Crystal	Theory	Remark	E$_{b}$ at the lowest-energy site, relative to the free atom (positive = bound) [eV]	Energy at the penetration transition state, referenced to the free atom [eV]	ΔE$_{min}$ (ref. adatom on pristine sheet) [eV]	Energy relative to an adatom on the pristine sheet at the transition state for passing through [eV]
W single atom + V_S(top) in free-standing 1T-HfS$_{2}$ monolayer	HSE06+rVV10 on r2SCAN+rVV10 geometries	the same calculation in r2SCAN+rVV10 missed its lab check	4.88	-2.48	-0.57	1.83
one Rh atom on free-standing 1L 1H-MoS$_{2}$ with a 21.8°-misoriented 5-7 tilt boundary with S-S bonds	HSE06+rVV10 on r2SCAN+rVV10 geometries	the same calculation in r2SCAN+rVV10 missed its lab check	6.46	-4.43	-3.82	-1.78